tetragonal HfMn₂P₂ [I4/mmm] by optB88-vdW => near-Fermi-level density of states (DOS, window half-width ≈ 0.2 eV) 0.703 states/eV per atom
cubic NbRu₂Zn [Fm3̄m] by vdW-DF2 => near-Fermi-level density of states (DOS, window half-width ≈ 0.2 eV) 0.924 states/eV per atom, mean Fermi speed 3.387 10⁵ m/s
trigonal Mo₃RhPt₂ [P3m1] by rMS-RPBEl => near-Fermi-level density of states (DOS, window half-width ≈ 0.2 eV) 0.946 states/eV per atom
cubic HfRhCoGa [F4̄3m], sheared by +1.2% between the [110] and [001] axes by DFT-r2SCAN => near-Fermi-level density of states (DOS, window half-width ≈ 0.2 eV) 0.280 states/eV per atom, mean Fermi speed 5.000 10⁵ m/s, spin polarization around the Fermi energy 90.12 %, highest spin moment of any atom 1.185 μB
tetragonal Nb₃Si₂ [P4/mbm] by rev-vdW-DF2+U => near-Fermi-level density of states (DOS, window half-width ≈ 0.2 eV) 0.708 states/eV per atom
trigonal Nb₄Mo₃Ir₂ [P3̄m1] by DFT-PBEsol => near-Fermi-level density of states (DOS, window half-width ≈ 0.2 eV) 0.897 states/eV per atom
rhombohedral Sc₄PdPt₂Ga [R3̄m] by vdW-DF3-opt1 => near-Fermi-level density of states (DOS, window half-width ≈ 0.2 eV) 0.604 states/eV per atom
tetragonal CoCu₅Ni₂ [I4/mmm] by LDA (VWN) => near-Fermi-level density of states (DOS, window half-width ≈ 0.2 eV) 1.107 states/eV per atom, spin polarization around the Fermi energy -50.65 %, highest spin moment of any atom 1.355 μB
Sc4FeIr [P4/mmm] by WC => near-Fermi-level density of states (DOS, window half-width ≈ 0.2 eV) 0.683 states/eV per atom
Ta5In2C3 [R-3m] by DFT-PBEsol => near-Fermi-level density of states (DOS, window half-width ≈ 0.2 eV) 0.305 states/eV per atom
trigonal Sr₆Pt₂Au [P3̄1m] by MS-PBEl (remark: doubtful: the k-mesh, or the interpolation on it, may be too coarse) => near-Fermi-level density of states (DOS, window half-width ≈ 0.2 eV) 0.535 states/eV per atom
rhombohedral Ca₂PtNi₃ [R3̄m] by WC => near-Fermi-level density of states (DOS, window half-width ≈ 0.2 eV) 0.877 states/eV per atom
hexagonal CaRh₃Ge₂ [P6/mmm], uniaxial strain ε = -3% along [0001] by HISS (remark: doubtful: differences from other cells or methods may come from unequal k-meshes, smearings or other settings) => near-Fermi-level density of states (DOS, window half-width ≈ 0.2 eV) 0.230 states/eV per atom
DyCu3B2 [P6/mmm] by DFT-HSE06 (remark: doubtful) => near-Fermi-level density of states (DOS, window half-width ≈ 0.2 eV) 0.634 states/eV per atom
A15 triniobium germanide [Pm3̄n] by DFT-HSE06 (remark: doubtful: the average over energy may be far from the value at the Fermi level itself, and can even change the other way) => near-Fermi-level density of states (DOS, window half-width ≈ 0.2 eV) 0.938 states/eV per atom
Ta4Re [I4/m] by SCAN => near-Fermi-level density of states (DOS, window half-width ≈ 0.2 eV) 0.792 states/eV per atom
cubic KReF₆ [Fm3̄m], under uniaxial strain of +3% in the [110] direction, other dimensions fixed by DFT-PBEsol (remark: doubtful: the average over energy may be far from the value at the Fermi level itself, and can even change the other way) => near-Fermi-level density of states (DOS, window half-width ≈ 0.2 eV) 1.023 states/eV per atom
hexagonal MgAl₂B₆ [P6/mmm] by SCAN => near-Fermi-level density of states (DOS, window half-width ≈ 0.2 eV) 0.085 states/eV per atom
orthorhombic Co₅Ga₃ [Cmmm] by rMS-RPBEl => near-Fermi-level density of states (DOS, window half-width ≈ 0.2 eV) 0.480 states/eV per atom, spin polarization around the Fermi energy -12.13 %, highest spin moment of any atom 2.044 μB
BaSn2 [P6/mmm] by DFT-HSE06 => near-Fermi-level density of states (DOS, window half-width ≈ 0.2 eV) 0.482 states/eV per atom
BaLaTi2O6 [P4/mmm] by DFT-r2SCAN => near-Fermi-level density of states (DOS, window half-width ≈ 0.2 eV) 0.273 states/eV per atom
rhombohedral FePt₃Ni₃ [R3m] by BEEF-vdW => near-Fermi-level density of states (DOS, window half-width ≈ 0.2 eV) 1.178 states/eV per atom, spin polarization around the Fermi energy -58.73 %, highest spin moment of any atom 2.811 μB
monoclinic Ge₄SiC₅ [Cm] by DFT-r2SCAN => near-Fermi-level density of states (DOS, window half-width ≈ 0.2 eV) 0.102 states/eV per atom
monoclinic La₃Sn₄Ge₂ [C2/m] by r2SCAN+SOC => near-Fermi-level density of states (DOS, window half-width ≈ 0.2 eV) 0.497 states/eV per atom
tetragonal CrPd₂Ag [P4/mmm], under 8 GPa pressure by DFT-HSE06 => near-Fermi-level density of states (DOS, window half-width ≈ 0.2 eV) 0.422 states/eV per atom, spin polarization around the Fermi energy 51.95 %, highest spin moment of any atom 3.741 μB
Ba2IrO4 [I4/mmm], +1.6% biaxial strain in the (100) plane by r2SCAN+SOC => near-Fermi-level density of states (DOS, window half-width ≈ 0.2 eV) 0.420 states/eV per atom
cubic ScAs (scandium monoarsenide) [Pm3̄m], using the ScSb cell parameters by DFT-PBEsol => near-Fermi-level density of states (DOS, window half-width ≈ 0.2 eV) 0.930 states/eV per atom
MgCu2WN4 [I-42m], +1.5% uniaxial strain along [100] by BLYP => near-Fermi-level density of states (DOS, window half-width ≈ 0.2 eV) 0.687 states/eV per atom
cubic NiLiAs [F4̄3m] by AM05 => near-Fermi-level density of states (DOS, window half-width ≈ 0.2 eV) 0.566 states/eV per atom, mean Fermi speed 6.526 10⁵ m/s
cubic In₇Te [Fm3̄m], uniaxial strain ε = +1.6% along [111] by OFR2 (remark: doubtful: the k-mesh, or the interpolation on it, may be too coarse) => near-Fermi-level density of states (DOS, window half-width ≈ 0.2 eV) 0.381 states/eV per atom
hexagonal IrNi₅ [P6̄2m] by DFT (LDA) => near-Fermi-level density of states (DOS, window half-width ≈ 0.2 eV) 1.712 states/eV per atom, spin polarization around the Fermi energy -40.46 %, highest spin moment of any atom 0.657 μB, MCA energy (positive for easy-axis anisotropy) 0.519 meV atom⁻¹, MCA energy density (+ easy axis, − easy plane) 7.709 MJ/m³, orbital contribution to the magnetic moment of the most magnetic element -0.010 μB
orthorhombic ScSi₂ (scandium disilicide) [Cmcm] by DFT-r2SCAN => near-Fermi-level density of states (DOS, window half-width ≈ 0.2 eV) 0.365 states/eV per atom